C1 Pd1 Si1 [F-43m, No. 216] | GGA-PBEsol | energy of formation 1.09 eV per atom